LAK on r²SCAN geometries predicts that an O atom (bonded to 1 In and 3 Zn; 2.81 Å from the defect) at interstitial H (charge -1; as a hydroxyl; nearest metals Zn at 2.3 Å, Zn at 2.3 Å, Zn at 2.4 Å, Zn at 2.5 Å and Zn at 2.7 Å) in amorphous In-Zn-O with In:Zn = 1:3 (remark: such values missed their lab check; a learned potential made the glass; it may ionize in a larger cell; metals trap two of the electrons, and in HSE06 such forms are almost never as stable as charge +1; includes a lasting rearrangement of the glass; the sign means little, as η is near 1) has a ¹⁷O C_Q of -2.73 MHz.
r2SCAN gives an O atom (bonded to 1 In, 1 Ga and 1 Zn; 3.81 Å from the defect) at interstitial H (charge +1; as a hydroxyl; nearest metals Zn at 2.3 Å, Zn at 2.6 Å, Zn at 2.6 Å, Zn at 2.7 Å and Ga at 2.8 Å) in amorphous InGaZnO$_4$ (a-InGaZnO$_4$) (remark: such values missed their lab check; a learned potential made the glass) a ¹⁷O C_Q of 2.92 MHz and an asymmetry η$_Q$ of the quadrupole coupling tensor of 0.55.
LAK on r²SCAN geometries predicts that an O atom (bonded to 2 Ga and 2 Zn; 3.54 Å from the defect) at interstitial H (charge +1; as a hydroxyl; nearest metals Zn at 2.5 Å, Zn at 2.5 Å, Zn at 2.5 Å, In at 2.6 Å and Zn at 3.1 Å) in amorphous In-Ga-Zn oxide (In:Ga:Zn = 1:3:6) (remark: such values missed their lab check; a learned potential made the glass) has a ¹⁷O C_Q of -2.53 MHz.
LAK on r²SCAN geometries gives an O atom (bonded to 3 In and 1 Zn; 3.83 Å from the defect) (the lower in coupling of 2 such) at an O vacancy (charge +2; the missing O was bonded to 4 In; nearest metals In at 1.8 Å, In at 2.3 Å, In at 2.7 Å, In at 2.7 Å and In at 3.4 Å) in amorphous In-Zn-O with In:Zn = 1:1 (remark: such values missed their lab check; a learned potential made the glass; the structure isn't a minimum in HSE06; includes a lasting rearrangement of the glass) a ¹⁷O C_Q of -2.02 MHz.
LAK on r²SCAN geometries gives an O atom (bonded to 1 In, 1 Ga and 2 Zn; 2.79 Å from the defect) at interstitial H (charge -1; as H on metal; nearest metals Zn at 1.5 Å, Zn at 1.9 Å, Zn at 2.3 Å, In at 2.7 Å and Zn at 3.3 Å) in amorphous In-Ga-Zn oxide (In:Ga:Zn = 2:1:2) (remark: such values missed their lab check; a learned potential made the glass; usually not the lowest form at this charge; includes a lasting rearrangement of the glass) a ¹⁷O C_Q of -2.72 MHz.
LAK on r²SCAN geometries gives an O atom (bonded to 2 In and 2 Zn; 3.63 Å from the defect) at interstitial H (charge -1; as a hydroxyl; nearest metals Zn at 2.3 Å, Zn at 2.3 Å, Zn at 2.5 Å, In at 2.7 Å and In at 3.1 Å) in a-InGaZnO (In:Ga:Zn = 4:2:3) (remark: such values missed their lab check; a learned potential made the glass; it may ionize in a larger cell; metals trap two of the electrons, and in HSE06 such forms are almost never as stable as charge +1) a ¹⁷O C_Q of -2.54 MHz.
HSE06 on r²SCAN geometries predicts that an O atom (bonded to 1 In and 2 Ga at 1.87 to 2.35 Å) in amorphous In-Ga-O with In:Ga = 3:1 (pristine, quenched model 1) (remark: such values missed their lab check; a learned potential made the glass) has a ¹⁷O C_Q of 4.82 MHz.
LAK on r²SCAN geometries gives an O atom (bonded to 3 Ga at 1.87 to 1.94 Å) in amorphous Ga$_2$O$_3$ (a-Ga$_2$O$_3$) (pristine, quenched model 2) (remark: such values missed their lab check; a learned potential made the glass) a ¹⁷O C_Q of 5.60 MHz.
r2SCAN predicts that an O atom (neighbours Zn at 1.95 Å (which has 4 O), Zn at 2.15 Å (4 O), In at 2.15 Å (5 O), In at 2.26 Å (5 O); 2.6 Å from the defect) at an O vacancy holding one H (charge +1; as H on metal; the missing O was bonded to 1 In and 3 Zn; nearest metals Zn at 2.0 Å, In at 2.1 Å, Zn at 2.4 Å, Zn at 2.5 Å and Zn at 3.4 Å) in a-InGaZnO (In:Ga:Zn = 3:1:2) (remark: such values missed their lab check; a learned potential made the glass) has a ¹⁷O C_Q of 2.75 MHz and an asymmetry η$_Q$ of the quadrupole coupling tensor of 0.80.
r2SCAN predicts that an O atom (bonded to 1 In and 2 Ga at 1.83 to 2.15 Å) in amorphous In-Ga-O with In:Ga = 1:1 (pristine, quenched model 1) (remark: such values missed their lab check; a learned potential made the glass) has a ¹⁷O C_Q of 5.56 MHz and an asymmetry η$_Q$ of the quadrupole coupling tensor of 0.57.
LAK on r²SCAN geometries predicts that an O atom (bonded to 3 In and 1 Ga; 2.46 Å from the defect) at an O vacancy holding one H (charge -1; as H on metal; the missing O was bonded to 4 In; nearest metals Ga at 1.7 Å, In at 1.7 Å, In at 1.8 Å, In at 3.2 Å and Zn at 3.6 Å) in a-InGaZnO (In:Ga:Zn = 4:1:1) (remark: such values missed their lab check; a learned potential made the glass; it may ionize in a larger cell; metals trap two of the electrons, and in HSE06 such forms are almost never as stable as charge +1) has a ¹⁷O C_Q of 4.24 MHz.
LAK on r²SCAN geometries gives an O atom (bonded to 1 In and 3 Zn at 1.91 to 2.34 Å) in a-InGaZnO (In:Ga:Zn = 2:1:3) (pristine, quenched model 1) (remark: such values missed their lab check; a learned potential made the glass) a ¹⁷O C_Q of -2.25 MHz.
LAK on r²SCAN geometries predicts that an O atom (bonded to 3 In and 1 Zn; 3.17 Å from the defect) at an O vacancy holding one H (charge -1; as H on metal; the missing O was bonded to 3 In and 1 Ga; nearest metals Ga at 2.3 Å, In at 2.3 Å, In at 2.4 Å, In at 2.5 Å and Zn at 3.1 Å) in a-InGaZnO (In:Ga:Zn = 1:2:1) (remark: such values missed their lab check; a learned potential made the glass; it may ionize in a larger cell; metals trap two of the electrons, and in HSE06 such forms are almost never as stable as charge +1; includes a lasting rearrangement of the glass; the sign means little, as η is near 1) has a ¹⁷O C_Q of -2.08 MHz.
r²SCAN with semicore states gives an O atom (bonded to 2 In and 1 Ga at 1.79 to 2.13 Å) in amorphous In-Ga oxide (In:Ga = 1:5) (defect-free, quenched sample 2) (remark: such values missed their lab check; a learned potential made the glass) a ¹⁷O C_Q of 4.91 MHz.
LAK on r²SCAN geometries gives an O atom (bonded to 1 Ga and 3 Zn; 3.16 Å from the defect) at interstitial H (charge -1; as H on metal; nearest metals Zn at 1.6 Å, Zn at 1.8 Å, Zn at 2.8 Å, Zn at 3.2 Å and Ga at 3.3 Å) in amorphous Ga-Zn-O with Ga:Zn = 1:2 (remark: such values missed their lab check; a learned potential made the glass; usually not the lowest form at this charge; includes a lasting rearrangement of the glass) a ¹⁷O C_Q of 1.62 MHz.
r²SCAN with semicore states predicts that an O atom (bonded to 1 In and 2 Ga at 1.85 to 2.17 Å) in amorphous In-Ga-O with In:Ga = 1:2 (pristine, quenched model 1) (remark: such values missed their lab check; a learned potential made the glass) has a ¹⁷O C_Q of 6.18 MHz.